Computed values

1. an As vacancy near the interface of Al2O3 on As-terminated In0.5Ga0.5As(001), 1.1 Å into the In0.5Ga0.5As from interface 1, the upper As-terminated (001) face of In0.5Ga0.5As against Al2O3, at a site bonded to 1 Al + 1 Ga + 1 In: DFT-HSE06 (remark: one site in one model; shallow levels aren't counted) energetically favoured charge state with EF at the top of the In0.5Ga0.5As valence band 3 e, q (EF at In0.5Ga0.5As CBM) 1 e